DFT results

| Compound | Space group | System | Method | Remark | Lowest principal value of the elastic dipole (positive if it expands the crystal) (charge -1, Fermi level at the valence band top) [eV] | Middle principal value of the elastic dipole (positive if it expands the crystal) (charge -1, Fermi level at the valence band top) [eV] | Highest principal value of the elastic dipole (positive if it expands the crystal) (charge -1, Fermi level at the valence band top) [eV] |
|---|---|---|---|---|---|---|---|
| quartz (SiO2) | P3_221, trigonal | defect pair of a boron-for-silicon substitution and a hafnium-for-silicon substitution, energetically preferred configuration in each charge state | r²SCAN | not checked against measurements | -2.7 | 0.8 | 7.9 |